Compound; Symmetry; Method; Volume [Å³/atom]
Pb₂Ru₃La; P6/mmm, #191; PET-OMat-S (machine-learned potential); 21